Calculated properties

- BaAg4Si2 (space group Cmmm): r2SCAN meta-GGA electric field gradient Vzz at Ba 3.04 ×10²¹ V/m², EFG asymmetry (Ba) 0.29, unsigned quadrupole coupling constant (QCC) of Ba 17.3 MHz, highest Ba NQR frequency 8.79 MHz, electric field gradient Vzz at Si 2.59 ×10²¹ V/m², EFG asymmetry (Si) 0.11
- NaHf2VF11 (space group C2/m): r²SCAN+U electric field gradient Vzz at Na 1.75 ×10²¹ V/m², EFG asymmetry (Na) 0.30, unsigned quadrupole coupling constant (QCC) of Na 4.40 MHz, highest Na NQR frequency 2.23 MHz, electric field gradient Vzz at Hf 16.6 ×10²¹ V/m², EFG asymmetry (Hf) 0.84
- CaPd2Al9 (space group I41/amd): r2SCAN meta-GGA electric field gradient Vzz at Ca -0.53 ×10²¹ V/m², EFG asymmetry (Ca) 0.00, unsigned quadrupole coupling constant (QCC) of Ca 0.526 MHz, highest Ca NQR frequency 0.113 MHz, electric field gradient Vzz at Pd 1.78 ×10²¹ V/m², EFG asymmetry (Pd) 0.48
- TiMn3Pt12 (space group P4/mmm): r2SCAN meta-GGA electric field gradient Vzz at Ti -0.40 ×10²¹ V/m², EFG asymmetry (Ti) 0.00, unsigned quadrupole coupling constant (QCC) of Ti 2.42 MHz, highest Ti NQR frequency 0.518 MHz
- K2AgCu2Cl6 (space group C2/m): r²SCAN+U+rVV10 electric field gradient Vzz at Cu 7.28 ×10²¹ V/m², EFG asymmetry (Cu) 0.56, unsigned quadrupole coupling constant (QCC) of Cu 38.7 MHz, highest Cu NQR frequency 20.3 MHz
- Na3SmMn3O3(AsO4)3 (space group P63/m): r²SCAN+U electric field gradient Vzz at Na -1.56 ×10²¹ V/m², EFG asymmetry (Na) 0.80, unsigned quadrupole coupling constant (QCC) of Na 3.91 MHz, highest Na NQR frequency 2.15 MHz, electric field gradient Vzz at Mn -2.15 ×10²¹ V/m², EFG asymmetry (Mn) 0.99
- ordered Ba0.5Ca2.5Zn2 (space group P4/mmm): r2SCAN meta-GGA electric field gradient Vzz at Ba -13.4 ×10²¹ V/m², EFG asymmetry (Ba) 0.00, unsigned quadrupole coupling constant (QCC) of Ba 76.6 MHz, highest Ba NQR frequency 38.3 MHz
- Pd2PoO4 (space group I41/a): r2SCAN meta-GGA electric field gradient Vzz at Po 16.7 ×10²¹ V/m², EFG asymmetry (Po) 0.00, electric field gradient Vzz at O -3.33 ×10²¹ V/m², EFG asymmetry (O) 0.30, unsigned quadrupole coupling constant (QCC) of O 2.06 MHz, highest O NQR frequency 0.609 MHz
- CaCu2Al2 (space group I4/mmm): r2SCAN meta-GGA electric field gradient Vzz at Ca -0.36 ×10²¹ V/m², EFG asymmetry (Ca) 0.00, unsigned quadrupole coupling constant (QCC) of Ca 0.357 MHz, highest Ca NQR frequency 0.077 MHz, electric field gradient Vzz at Cu 1.16 ×10²¹ V/m², EFG asymmetry (Cu) 0.00
- Cs2SrPa2O7 (space group I4/mmm): r2SCAN meta-GGA electric field gradient Vzz at Cs 3.04 ×10²¹ V/m², EFG asymmetry (Cs) 0.00, unsigned quadrupole coupling constant (QCC) of Cs 0.252 MHz, highest Cs NQR frequency 0.054 MHz, electric field gradient Vzz at Sr -0.32 ×10²¹ V/m², EFG asymmetry (Sr) 0.00
- Ta14Al (space group P42/mnm): r2SCAN meta-GGA electric field gradient Vzz at Al 1.31 ×10²¹ V/m², EFG asymmetry (Al) 0.85, unsigned quadrupole coupling constant (QCC) of Al 4.64 MHz, highest Al NQR frequency 1.26 MHz
- Mg2HfVO6 (space group P1): r²SCAN+U electric field gradient Vzz at Hf 15.6 ×10²¹ V/m², EFG asymmetry (Hf) 0.26, unsigned quadrupole coupling constant (QCC) of Hf 1270 MHz, highest Hf NQR frequency 270 MHz, electric field gradient Vzz at V 7.93 ×10²¹ V/m², EFG asymmetry (V) 0.09